Computed values

crystal; space group; case; method; remark; hole mass (harmonic mean over directions) [m_e]
C2H3P5O2; P212121; -; TASK; -; 2.224
CuBiSeTe; R-3m; -; rev-vdW-DF2; -; 0.139
Ge2S3Se; Cm; -; rVV10; -; 1.544
Al6MoO12; R-3; -; HSE06; doubtful; 1.005
copper(I) dicyanamide; Pnma; biaxial ε∥ = -2%, (001) plane; r2SCAN; doubtful; 3.106
KInMo2O8; P-3m1; -; PBEsol; doubtful; 2.857
Cs2Ba2AsSb; P4mm; -; LDA; -; 0.788
C10H12N2; P21/c; -; r2SCAN+rVV10; -; 2.083